Computed values

[r2SCAN] MgAuF5 (P-1), neutral F vacancy (site 2 of 3), 28-atom cell, chemical potentials of the pure elements (remark: doubtful: it includes the strain energy of another functional's geometry): E_form = 3.06 eV
[MACE-MPA-0 (machine-learned potential)] Zr3ZnO (Cmcm): G_H = 59.70 GPa, Young's modulus (Voigt–Reuss–Hill average) = 157.1 GPa, isotropic Poisson ratio (VRH) = 0.316, longitudinal wave speed c_L in a polycrystal = 5.687 km s⁻¹, transverse sound velocity v_t of the polycrystalline aggregate = 2.950 km s⁻¹, Debye temperature (elastic) = 380.9 K
[r²SCAN+SOC] Ti5NbCN5 (P3m1), neutral interstitial C, 48-atom cell, chemical potentials of the pure elements (remark: doubtful: it includes the strain energy of another functional's geometry): E_form = 7.10 eV
[PBEsol] Zr2InN (P63/mmc), Sc dopant on a Zr site, substituted fraction x = 1/16: substitutional energy = -0.27 eV
[PBEsol] ordered Hf0.5Zr0.375Ti0.125 (Pmn21): near-Fermi-level density of states (DOS, window half-width ≈ 0.4 eV) = 1.100 states/eV per atom, G_H = 43.77 GPa, Young's modulus (Voigt–Reuss–Hill average) = 115.6 GPa, isotropic Poisson ratio (VRH) = 0.321, longitudinal wave speed c_L in a polycrystal = 4.061 km s⁻¹, transverse sound velocity v_t of the polycrystalline aggregate = 2.085 km s⁻¹
[PBEsol] Mg2Au2Ag (P4/mbm) (remark: doubtful): near-Fermi-level density of states (DOS, window half-width ≈ 0.4 eV) = 0.285 states/eV per atom
[PBEsol+DMFT] LaMn3Ge2 (P63/mmc), (10-10) facet, slab thickness = 3.5 Å: largest screened d-shell local moment in the paramagnetic phase = 3.798 Bohr magnetons, largest unscreened (instantaneous) d-shell local moment = 3.887 Bohr magnetons
[EV93] CaZnO2 (P3121): average electron effective mass = 0.42 m_e
[PET-OMAD-S+D3(BJ) (machine-learned potential)] ordered GaP0.8Sb0.2 (I-4), (100) facet, slab thickness = 17.6 Å: surface energy σ = 1.30 J m⁻²
[HISS+SOC] Y2Pt4InGa (P-3m1), (10-10) surface, 3.8 Å film (remark: doubtful): near-Fermi-level density of states (DOS, window half-width ≈ 0.2 eV) = 0.517 states/eV per atom
[HSE06] ZrCo2P2, (100) film, about 7 Å thick (on the ordered crystal's own axes), with Cu for the outermost Co: near-Fermi-level density of states (DOS, window half-width ≈ 0.2 eV) = 0.365 states/eV per atom
[HSE06] Sr2LaFeO6 (Fm-3m) (remark: not the ground state): C11 = 274.4 GPa, C12 = 70.37 GPa, largest local spin magnetic moment μ_spin = 2.890 Bohr magnetons
[HSE06] Mn2ZnGa (Fm-3m): calculated energy band gap = 0.00 eV
[PBEsol] TaNbCN (P3m1), O dopant on a N site (site 3 of 3), substituted fraction x = 1/12: substitutional energy = -0.99 eV
[PET-OMat-S (machine-learned potential)] Hf2Ta3 (C2/m) (remark: without LO-TO splitting): highest phonon wavenumber at q = 0 (without LO–TO splitting) = 129 cm⁻¹
[HSEsol] Sc5SeS4 (R-3m), Cl substituting for Se, 1 in 4: near-Fermi-level density of states (DOS, window half-width ≈ 0.4 eV) = 0.432 states/eV per atom
[LDA] RuPt2Al4 (R-3m), Co dopant on a Pt site, substituted fraction x = 1/8 (remark: doubtful: it includes the strain energy of another functional's geometry): substitutional energy = 1.66 eV
[optPBE-vdW] ordered Sn0.75Ge0.25SSe, Cl dopant on a S site (site 3 of 4) in a sheet, substituted fraction x = 1/12 (remark: doubtful): vacuum work function = 5.52 eV
[r2SCAN] Ti5RhPd4 (P4/mmm), Hf substituting for Ti (site 3 of 3), 1 in 20: lattice parameter a = 2.857 Å, unit-cell edge length c = 18.81 Å, average distance from the dopant site to its 12 nearest neighbors = 2.814 Å, relative change in volume per atom = 0.865 %
[PBEsol] Fe7PtNi6 (P4/mmm), Co dopant on a Fe site (site 1 of 4), Co doping level: 7.14%: lattice parameter a = 2.523 Å, unit-cell edge length c = 24.63 Å, average distance from the dopant site to its 12 nearest neighbors = 2.545 Å, relative change in volume per atom = -0.230 %
[PBEsol] Ta3Ti2VC6 (P-1), Nb dopant on a Ta site (site 2 of 2), substituted fraction x = 1/6: near-Fermi-level density of states (DOS, window half-width ≈ 0.4 eV) = 0.350 states/eV per atom
[MACE-MPA-0 (machine-learned potential)] Ba3Cu2O6 (I4/mmm): C44 = 37.35 GPa, isotropic Poisson ratio (VRH) = 0.300, longitudinal wave speed c_L in a polycrystal = 4.806 km s⁻¹, transverse sound velocity v_t of the polycrystalline aggregate = 2.570 km s⁻¹, Debye temperature (elastic) = 340.3 K
[PBEsol] Ti2Ag (I4/mmm), (101) facet, slab thickness = 14.1 Å: vacuum work function = 3.49 eV
[r2SCAN] LaCoN3 (P-1): mean atomic volume = 15.4 Å³ per atom